First-principles data

Compound, Symmetry, Method, Atomic volume [Å^3/atom]
AgTlK₂Br₅, Cmc2₁, r2SCAN+rVV10, 31.1
Al₂Y₃Ca, Pmma, DFT (r2SCAN), 27.0